Task: estimate the DFT-HSE06 result for a neutral sodium-site vacancy (V_{Na}) in CsNaSe in No. 129 (24-atom cell, from the pure elements) (remark: doubtful: it includes the strain energy of another functional's geometry).
Answer: formation energy 3.06 eV

Q: What does SevenNet-l3i5 (machine-learned potential) give for a neutral cesium-site vacancy (V_{Cs}) in Cs₂Ag₂HfSe₄ in No. 21 (36-atom cell, from the pure elements)?
A: The formation energy is 2.33 eV.

Q: What does r²SCAN+D3(BJ) give for a neutral oxygen-site vacancy (V_{O}) (site 4 of 4) in silver(II) sulfate (AgSO₄) in No. 2 (36-atom cell, from the pure elements) (remark: doubtful: it includes the strain energy of another functional's geometry)?
A: The formation energy is 1.82 eV.

Q: What does DFT-HSE06 give for a neutral zinc-site vacancy (V_{Zn}) in RhPt₂Zn₄ in No. 139 (28-atom cell, from the pure elements) (remark: doubtful: it includes the strain energy of another functional's geometry)?
A: The formation energy is 2.02 eV.